Simulation summary

According to DFT (r2SCAN), RuRhSi2 [Cm] has an EFG Vzz (Ru) of -4.90 ×10²¹ V/m², a Ru-site field-gradient asymmetry parameter of 0.44, a magnitude of e²qQ/h at the Ru site of 54.5 MHz, a position of the highest-frequency peak in the ruthenium NQR spectrum of 15.8 MHz, an EFG Vzz (Rh) of 5.21 ×10²¹ V/m² and a Rh-site field-gradient asymmetry parameter of 0.76. According to DFT (r2SCAN), the 193Ir Mössbauer parameters of Sc6Ir5In [Immm] has a ⟨δ⟩ relative to Ir metal of 1.24 mm/s. According to DFT (r2SCAN), Ca2PdPt4Ge3 [P-4m2] has a maximum ρλ over the transport axes of 31.3 ×10⁻¹⁶ Ω m². According to DFT (r2SCAN), Zr3Ru4Ga [R-3m] has a shear modulus of 86.7 GPa, a Young's modulus of 227 GPa, a Poisson's ratio ν of 0.31, a crystal density of 9.50 g/cc, a B of 200 GPa and a universal elastic anisotropy index of 0.11. At the r2SCAN+rVV10 level, Na3Pm2BiSe6 [C2/m] shows a volume of 26.5 A^3/atom. At the DFT (r2SCAN) level, Ag6AlF12 [R-3] shows a second-order elastic constant C11 of 104 GPa, a second-order elastic constant C12 of 73.5 GPa, a second-order elastic constant C13 of 50.9 GPa, a second-order elastic constant C33 of 71.4 GPa, a second-order elastic constant C44 of 10.2 GPa and a second-order elastic constant C14 of 2.4 GPa. According to r2SCAN+U, MnO(OH) [Pnma] has an electron effective mass along the b axis of 0.97 m₀, a c-axis electron effective mass of 6.5 m₀ and an electron effective mass me* along the a direction of 11 m₀. At the DFT (r2SCAN) level, La4Sn5Ge2 [P2/m] shows a shear modulus of 31.2 GPa, a Young's modulus of 80.0 GPa, a Poisson's ratio ν of 0.28, a crystal density of 6.84 g/cc, a B of 60.8 GPa and a universal elastic anisotropy index of 0.43. According to DFT (r2SCAN), EuHf(BO3)2 [R-3] has a magnetic moment per atom of 0.70 μB per atom. According to DFT (r2SCAN), Ru2ZrAl [P4/mmm] has a real relative permittivity (n² − k²) at 633 nm of 12 and an imaginary dielectric function ε2(633 nm) of 17. According to r2SCAN+rVV10, AgSe2Cl [P21/c] has a closest Se–Se contact distance of 2.31 Å and an Ag–Cl nearest-neighbor distance of 2.54 Å. According to DFT (r2SCAN), BaCu3Se3 [Pm-3n] has an absorptive part of the interband relative permittivity at 3 eV of 7.7 and an absorptive part of the interband relative permittivity at 5 eV of 5.1. According to r2SCAN+rVV10, C18H12F4 [P-1] has a mean Bader charge on carbon atoms of 0.11 e, a mean Bader charge on hydrogen atoms of 0.07 e and a mean Bader charge on fluorine atoms of -0.69 e. At the DFT (r2SCAN) level, Sr2CuZn3Ge4 [P-4m2] shows a mean Sr Bader volume of 18.6 Å^3, a mean Cu Bader volume of 16.3 Å^3, a mean Zn Bader volume of 16.6 Å^3 and a mean Ge Bader volume of 23.5 Å^3. According to r2SCAN+rVV10, K2MgPu2Se6 [C2/m] has an occupation n_3p per K atom of 6.0, a potassium 3p band centre (filled states only, valence band top at zero) of -13.34 eV, an occupation n_6d per Pu atom of 2.4, an occupation n_5f per Pu atom of 5.1, a plutonium 5f band centre (filled states only, valence band top at zero) of -1.32 eV and an occupation n_4p per Se atom of 4.7. At the DFT (r2SCAN) level, Bi2ZnO6 [P42/mnm] shows an absorptive part of the interband relative permittivity at 3 eV of 3.7 and an absorptive part of the interband relative permittivity at 5 eV of 2.6. At the DFT (r2SCAN) level, Ca3Au4P2 [C2/m] shows a real relative permittivity (n² − k²) at 633 nm of 13 and an imaginary dielectric function ε2(633 nm) of 18. According to DFT (r2SCAN), Li2Ti2CoRhSn2 [P-4m2] has an effective mass of electrons of 3.40 m₀. According to r2SCAN+rVV10, Sr6RhAu [C2/m] has a second-order elastic constant C44 of 7.3 GPa, a second-order elastic constant C55 of 14.7 GPa, a second-order elastic constant C66 of 7.1 GPa, a second-order elastic constant C15 of -5.0 GPa, a second-order elastic constant C25 of 1.8 GPa and a second-order elastic constant C35 of -2.9 GPa. At the DFT (r2SCAN) level, NaTlCa2O4 [Imma] shows a DOS effective mass md* of the conduction band of 0.34 m₀, an effective conduction band density of states (300 K) of 5e+18 cm⁻³, a gap to the next-higher conduction band of 1.51 eV, a hole eff. mass of 1.4 m₀, a valence-band density-of-states effective mass of 2.4 m₀ and a hole effective density of states (Nv) at 300 K of 9.1e+19 cm⁻³. At the r2SCAN+rVV10 level, Cs3Bi7Se12 [Cm] shows a DOS effective mass md* of the conduction band of 0.43 m₀, an effective conduction band density of states (300 K) of 7e+18 cm⁻³, a gap to the next-higher conduction band of 0.27 eV, a hole eff. mass of 0.46 m₀, a valence-band density-of-states effective mass of 0.71 m₀ and a hole effective density of states (Nv) at 300 K of 1.5e+19 cm⁻³. According to r2SCAN + SOC, AgInAl4Se8 [C2] has a depth of the split-off band below the valence-band maximum of 0.16 eV, a SOC-induced valence-band spin splitting of 0.00 meV, a VB spin-splitting coefficient α of 0.06 eV Å, a spin splitting of the conduction band of 0.00 meV and a linear spin-splitting coefficient of the conduction band of 0.13 eV Å. At the r2SCAN+U level, La3U2O10 [P1] shows a magnetic moment per atom of 0.07 μB per atom. According to r2SCAN+rVV10, C8H9BF5NS [P-1] has an occupation n_2p per C atom of 2.5, a carbon 2p band centre (filled states only, valence band top at zero) of -5.66 eV, an occupation n_1s per H atom of 0.7, a hydrogen 1s band centre (filled states only, valence band top at zero) of -4.73 eV, an occupation n_2p per B atom of 2.2 and a boron 2p band centre (filled states only, valence band top at zero) of -2.74 eV.